{"formula": "HfSTe", "case": "neutral S-on-Te antisite (S_Te) in a sheet, under +2% of biaxial strain in its plane, 36-atom cell, from the pure elements", "xc": "PBE", "E_f [eV]": -1.08}
{"formula": "A15 Zr3Sn", "sg": "Pm-3n", "case": "neutral Zr vacancy, 32-atom cell, Zr-rich", "xc": "MACE-MPA-0 (machine-learned potential)", "E_f [eV]": 1.83}
{"formula": "boron subphosphide (B6P)", "sg": "R-3m", "case": "neutral B-site vacancy (V_B) (next to 5 B and 1 P), 28-atom cell, P-rich", "xc": "PBE", "remark": "doubtful: it includes the strain energy of another functional's geometry", "E_f [eV]": 4.55}
{"formula": "Ta2O5", "sg": "C2/m", "case": "neutral Ta vacancy, 28-atom cell, O-rich", "xc": "MACE-MPA-0 (machine-learned potential)", "E_f [eV]": 6.01}
{"formula": "Mg2SnSiN4", "sg": "I-4", "case": "neutral Mg-site vacancy (V_Mg) (site 1 of 2), 32-atom cell, from the pure elements", "xc": "PBEsol", "E_f [eV]": 6.63}
{"formula": "wurtzite zinc sulphide", "case": "neutral S-site vacancy (V_S), 36-atom cell, Zn-rich", "xc": "PBEsol", "E_f [eV]": 2.14}
{"formula": "ordered Sn0.5Ge0.5O2", "sg": "P-3m1", "case": "neutral Ge-site vacancy (V_Ge), 24-atom cell, from the pure elements", "xc": "rVV10", "E_f [eV]": 9.06}
{"formula": "indium scandium aluminum nitride InScAlN3", "sg": "P3m1", "case": "neutral Al-on-In antisite (Al_In), 24-atom cell, from the pure elements", "xc": "PBEsol", "E_f [eV]": -2.48}
{"formula": "TaNbP2O10", "sg": "P4mm", "case": "neutral O-site vacancy (V_O) (site 3 of 4), 28-atom cell, from the pure elements", "xc": "PBE", "E_f [eV]": 6.66}
{"formula": "SnSSe", "sg": "P3m1", "case": "neutral Se-on-Sn antisite (Se_Sn) (next to 6 Se), 36-atom cell, from the pure elements", "xc": "PET-OMAD-S+D3(BJ) (machine-learned potential)", "E_f [eV]": 1.36}
{"formula": "SrCuSb", "sg": "P63/mmc", "case": "neutral Sb vacancy, 24-atom cell, from the pure elements", "xc": "LDA", "remark": "doubtful: it includes the strain energy of another functional's geometry", "E_f [eV]": 4.15}
{"formula": "gallium scandium oxide GaSc3O6", "sg": "R-3", "case": "neutral Ga-site vacancy (V_Ga), 40-atom cell, from the pure elements", "xc": "r2SCAN", "E_f [eV]": 10.50}
{"formula": "gallium nitride (GaN)", "sg": "P6_3mc", "case": "neutral N-site vacancy (V_N), under +4.5% of biaxial strain in the (0001) plane, 36-atom cell, N-rich", "xc": "PET-OMat-S (machine-learned potential)", "E_f [eV]": 2.75}
{"formula": "ordered Ga0.2Al0.8P", "sg": "Cm", "case": "neutral interstitial Cu atom (Cu_i), 30-atom cell, from the pure elements", "xc": "PBEsol", "E_f [eV]": 1.62}
{"formula": "ordered In0.25Ga0.75Sb", "sg": "P-43m", "case": "neutral Sb-on-Ga antisite (Sb_Ga), 32-atom cell, from the pure elements", "xc": "r2SCAN", "E_f [eV]": 1.88}
{"formula": "Heusler-type trimanganese silicide", "case": "neutral Mn-site vacancy (V_Mn) (next to 8 Mn), 32-atom cell, Mn-rich", "xc": "PBE", "remark": "doubtful: the cells may be in different spin or electronic states, so their differences needn't come from the stated change", "E_f [eV]": 2.37}
{"formula": "yttrium gallium aluminum nitride YGa4AlN6", "sg": "Cm", "case": "neutral Ga-site vacancy (V_Ga) (site 2 of 2), 36-atom cell, from the pure elements", "xc": "r2SCAN", "E_f [eV]": 7.49}
{"formula": "In3Ga2PAs4", "sg": "Cm", "case": "neutral Ga-site vacancy (V_Ga) (site 1 of 2), 30-atom cell, from the pure elements", "xc": "MACE-MPA-0 (machine-learned potential)", "E_f [eV]": 2.32}
{"formula": "rock-salt NbC", "sg": "Fm-3m", "case": "neutral O interstitial, 32-atom cell, from the pure elements", "xc": "PBE", "E_f [eV]": 1.90}
{"formula": "ordered In1.5Al0.5O3", "sg": "R3", "case": "neutral native Al interstitial (Al_i), 40-atom cell, from the pure elements", "xc": "MACE-MPA-0 (machine-learned potential)", "E_f [eV]": 0.70}
{"formula": "zirconium silicon sulfide (ZrSiS)", "sg": "P4/nmm", "case": "neutral Si-site vacancy (V_Si), 24-atom cell, from the pure elements", "xc": "PBE", "remark": "doubtful: it includes the strain energy of another functional's geometry", "E_f [eV]": 1.95}
{"formula": "W3MoS4Se4", "sg": "Pmm2", "case": "neutral Se-site vacancy (V_Se) (next to 1 Mo and 2 W), 24-atom cell, from the pure elements", "xc": "PBE", "remark": "doubtful: it includes the strain energy of another functional's geometry", "E_f [eV]": 2.33}
{"formula": "GaAlO3", "sg": "R3c", "case": "neutral Ga vacancy, 40-atom cell, from the pure elements", "xc": "optB88-vdW", "remark": "doubtful: it includes the strain energy of another functional's geometry", "E_f [eV]": 8.70}
{"formula": "barium sodium osmium oxide Ba2NaOsO6", "sg": "Fm-3m", "case": "neutral Ba-site vacancy (V_Ba), 30-atom cell, from the pure elements", "xc": "MACE-MPA-0 (machine-learned potential)", "E_f [eV]": 6.03}